Calculated properties

Within HSE06, rhombohedral CdLi5SbSn (space group R3m) is found to have a calculated minimum direct band gap of 1.22 eV.
triclinic CoCu2O4 (space group P-1) was studied in r2SCANh, where its calculated minimum direct band gap equals 0.90 eV and its density ρ equals 5.75 g/cm^3.
Within r2SCAN, tetragonal Rb4Sn9 (space group I4mm) is found to have an average volume per atom of 42 Å³ per atom.
Within r2SCAN, orthorhombic Al2Gd6Ni (space group Immm) is found to have a ΔE_f of -0.3 eV atom⁻¹.